crystal  symmetry  system  theory  remark  result
otherwise H-covered Si(001)-2×1  -  band of the Si-H stretch of SiH bonded to three Si (one mode per cell) at the reacting site after the step Si2H6(g) → Si2H5* + H* (at the two atoms of one dimer (bare Si and bare Si)), 2.4 nm² cell  PBEsol  not checked against measurements; the product may have lower forms  infrared intensity I⊥ (per cell, field perpendicular to the surface plane) 9.4 km/mol
cubic aluminium arsenide  -  Fe-on-Al substitution, -1 charge state with 4 unpaired e⁻, excluding scattering by free carriers  r2SCAN + T-matrix and Boltzmann transport  this method missed its lab check on dopants that give free carriers; the defect's scattering is probably a little low; leaves out scattering by the defect's spin or reorientation  κL at 300 K with 1 × 10¹⁷ defects/cm³ 100 W m⁻¹ K⁻¹; lattice thermal conductivity (LTC) with 1 × 10^18 defects/cm^3 at T = 300 K 98.4 W m⁻¹ K⁻¹; lattice thermal conductivity at 300 K for a defect concentration of 1 × 10¹⁹ cm⁻³ 84.4 W m⁻¹ K⁻¹; κL at 300 K with 1 × 10²⁰ defects/cm³ 47.5 W m⁻¹ K⁻¹; phononic thermal conductivity at 300 K with 1 × 10²¹ defects per cubic centimetre 19.5 W m⁻¹ K⁻¹
beta-gallia  C2/m  Cr-on-Ga substitution, Ga site with O coordination number 6 and average bond distance 2.00 Å, supercell moment 1 μB for charge +2, 2 μB for charge +1, metastable atomic arrangement for charge +2  HISS  may be a broken-symmetry spin state; such values missed their lab check  Eem for electron capture at q = +2 (vertical, if radiative) 3.30 eV
alpha-titanium  -  substitutional Zr  PBEsol  this method missed its lab check  principal value of the isotropic elastic dipole tensor, P (positive = expansive) 4.3 eV
Be-doped rock-salt MgO (1 Be replacing Mg in 16 formula units)  -  (001) film clamped to the lattice of NbN, space group Cm, pseudocubic axes a ≤ b  r2SCAN+rVV10  not checked against measurements  unit-cell edge length a 4.405 Å; lattice parameter b 4.405 Å; cell parameter along the c axis 4.050 Å; volume per formula unit 19.65 Å³; maximum deviation from 90° of the angles between lattice vectors 0.3 °
α-quartz silicon dioxide  P3₂21  Re-on-Si substitution, minimum-energy configuration at every charge state  HSE06  the supercell may bias an open shell's anisotropy; not checked against measurements  defect level E(+2/+1) − Ev, hydrostatic strain with ΔV/V₀ = -1.5% 1.561 eV; defect level E(+2/+1) − Ev, hydrostatic strain with ΔV/V₀ = +1.5% 1.527 eV; CTL (+2/+1) referenced to the valence band edge, -2% in-plane biaxial strain on (001) 1.621 eV; CTL (+2/+1) referenced to the valence band edge, +2% in-plane biaxial strain on (001) 1.437 eV; (+2/+1) charge transition level above the VBM at -1% strain under uniaxial stress along [100], most favorable defect orientation 1.552 eV; (+2/+1) charge transition level above the VBM at +1% strain under uniaxial stress along [100], most favorable defect orientation 1.502 eV
dissociation of adsorbed SiH₂CH₃ into adsorbed CH₃ and SiH₂ on the Si-terminated Mo₅Si₃(110) surface  -  -  optB88-vdW//rev-vdW-DF2  the same calculation in rev-vdW-DF2 missed its lab check  forward activation barrier from the adsorbed reactant 1.84 eV
low-density a-InGaZnO₄ (ρ = 4.75 g/cm³)  -  In atom (neighbours O at 2.03, 2.04, 2.20 and 2.22 Å; nearest metal In at 3.27 Å; 2.3 Å from the defect) at an O vacancy (charge +2; the missing O was bonded to 3 In; nearest metals In at 2.2 Å, In at 2.3 Å, In at 2.6 Å, Ga at 3.3 Å and Zn at 3.7 Å)  LAK on r2SCAN geometries  such values missed their lab check, which had only other elements; a learned potential made the glass; includes a lasting rearrangement of the glass  ¹¹⁵In nuclear quadrupole coupling constant (C_Q) -428 MHz; electric-field-gradient (EFG) asymmetry η 0.56
a-HfO₂/a-InGaZn₄O₇ stack  -  O vacancy with added NH (charge +4; 0.4 Å into the amorphous InGaZn4O7 from the interface; nearest its centre are N at 1.2 Å, H at 1.2 Å and O at 1.5 Å) in a stack  PBEsol on HSE06 geometries  atoms' shifts narrowly missed their lab check; one small model of the interface; includes a wider rearrangement of the stack; atoms move off their sites; the passivant doesn't stay bonded at the defect  defect-induced initial-state Zn 2p CLS of a single atom at 2.8 Å from the centre of the defect 0.73 eV; defect-induced initial-state O 1s CLS of a single atom at 3.0 Å from the centre of the defect 0.25 eV; initial-state Zn 2p core-electron binding energy shift (ΔCEBE) induced by the defect on one atom lying 3.2 Å from its centre, the lower in value of 2 classes at that radius 0.03 eV; defect-induced initial-state Zn 2p binding-energy shift for one atom 3.2 Å from the defect center (higher-valued of 2 site types at that distance) 0.23 eV; defect-induced initial-state O 1s CLS of a single atom at 3.2 Å from the centre of the defect 0.07 eV; defect-induced initial-state O 1s CLS of a single atom at 3.4 Å from the centre of the defect 0.87 eV
gas-phase dissociative electron attachment e⁻ + EtCOOH → CH2C(O)OH⁻ + CH3  -  parent molecule: propionic acid  ωB97M-V//ωB97X-D3(BJ)  not checked against measurements  Eth (thermochemical, 0 K) 1.94 eV
bare Al(111)  -  Cl atom (in Cl4Mo; bonded to Mo, and to Al of the surface; one of 2 alike) of the adsorbed product of the step MoCl5 → MoCl4* + Cl*, coverage 0.91 per nm²  r2SCAN ΔSCF on r2SCAN+rVV10 geometries  not checked against measurements; the product may have lower forms  Cl 2p3/2 binding energy shift relative to Cl bonded to H in gas-phase HCl (work function of the adsorbate-free surface added) -4.40 eV; Cl 2p3/2 CLS in the initial-state approximation, relative to Cl bonded to H in gas-phase HCl, after addition of the adsorbate-free slab's work function -0.43 eV; final-state contribution to the Cl 2p3/2 core-level shift relative to Cl bonded to H in gas-phase HCl, with the work function of the adsorbate-free surface added -3.97 eV
pre-reaction complex of the gas-phase reaction WCl₅ + Si(OCH₃)(OSiH₃)₃ → W(CH₃O)Cl₄ + SiCl(OSiH₃)₃  -  doublet; second reactant: a molecular model of a methoxy group; surface modeled: silica  ωB97X-D3(BJ)  -  W–Cl separation for the bond that undergoes scission in the reaction 2.34 Å; Mayer bond order of the reaction's scissile W–Cl bond 0.94; Si–O separation for the bond that undergoes scission in the reaction 1.70 Å; Mayer bond order of the reaction's scissile Si–O bond 0.91; tungsten–oxygen distance for the bond that the reaction forms 2.21 Å; Mayer bond order of the W–O bond formed in the reaction 0.32